First-principles data

## MgMnPa2O8 (C2, no. 5)
HSE results
calculated band gap: 3.09 eV

## C16H28CuN2O10S4 (P-1, no. 2)
r²SCAN+rVV10 results
calculated band gap: 0.51 eV

## Na3Ag5F8 (R-3m, no. 166)
HSE results
calculated band gap: 1.88 eV

## InZr2(PO4)3 (R-3c, no. 167)
HSE results
calculated band gap: 5.15 eV